DFT results

| Compound | Space group | Case | Functional | Result |
|---|---|---|---|---|
| Ga8Ge | Fmmm, #69 | - | r²SCAN+rVV10 | formation energy per atom 0.12 eV per atom |
| lithium nickel vanadate | Imma, #74 | - | r²SCAN | largest atomic magnetic moment 1.61 Bohr magnetons; saturation magnetisation μ_0M_s 0.00 T; ferromagnetic stabilization energy relative to the lowest competing magnetic order -7 meV per magnetic atom |
| K4P2O6·4H2O | Cc, #9 | - | r²SCAN | calculated density 2.20 g cm⁻³; energy relative to competing phases 37 meV per atom; cohesive energy 4.09 eV per atom |
| LiPd2ScTe2 | R-3m, #166 | (0001)-oriented surface | r²SCAN+rVV10 | ionization potential 2.94 eV |
| double perovskite Ba2NiMoO6 | Fm-3m, #225 | - | r²SCAN | rigidity modulus 76 GPa; Young modulus 194 GPa |
| Mn4FeSb4 | C2/m, #12 | - | r²SCAN | rigidity modulus 28 GPa; Young modulus 69 GPa |
| double perovskite strontium aluminum tantalate | - | Na on the Sr site | r²SCAN, against HSE06's band edges | dopant acceptor ionization energy EA − EV 0.53 eV; trap depth of the deepest defect level, relative to the nearest band edge 0.53 eV |
| KSr7As3Te3 | R3, #146 | - | r²SCAN+rVV10 | compression modulus 36 GPa |